At the ωB97X-D3(BJ) level, the ligand-exchange pathway from Pt(CH3)2(CO)2 + SiCl(CH3)3 to Pt(CH3)Cl(CO)2 + Si(CH3)4 in the gas phase shows a new Pt–Cl bond length in the first product of 2.30 Å, a Pt-Cl Mayer BO (bond formed, product 1) of 0.77, a charge on Pt in the first product from Hirshfeld population analysis of 0.30 e, a Si-C distance (new bond, second product) of 1.88 Å, a MBO of the newly formed Si–C bond in product 2 of 1.12 and a Hirshfeld partial charge q(Si) in the second product of 0.39 e.
According to ωB97X-D3(BJ), the reaction PtCl2(CO)2(g) + Si2Cl6(g) → Pt(SiCl3)Cl(CO)2(g) + SiCl4(g) has a Pt–Cl bond distance (reacting bond, first reactant) of 2.28 Å, a first-reactant Mayer bond order for the Pt–Cl bond that undergoes reaction of 0.81, a first reactant's Hirshfeld charge on platinum of 0.33 e, a bond length r(Si–Si) for the reacting bond of reactant 2 of 2.31 Å, an order of the reacting silicon-silicon bond in the second reactant from Mayer analysis of 0.90 and a Hirshfeld atomic charge of Si at the reaction center in reactant 2 of 0.24 e.